DFT results

[r2SCAN] Fr₂Na₃Br₂Cl₃ (space group Cm, no. 8): static dielectric constant = 6.5
[r2SCAN] MgCd₂O₃ (space group Cc, no. 9) (remark: doubtful): static dielectric constant = 8.7
[PBEsol] Au2GeSSe2 (space group Cmc21) (remark: doubtful): static dielectric constant = 9.2
[r2SCAN] BaSr₂CaSe₃S (space group Pm, no. 6): static dielectric constant = 13.0